First-principles data

formula	system	theory	remark	⁷¹Ga quadrupole coupling C_Q (eQV_zz/h) [MHz]
low-density amorphous structure of InGaZnO4 at 5.53 grams per cubic centimetre	Ga atom (bonded to 4 O at 1.80 to 1.89 Å), melt-quench model no. 7, without defects	HSE06 on r2SCAN geometries	such values missed their lab check; a learned potential made the glass	20.0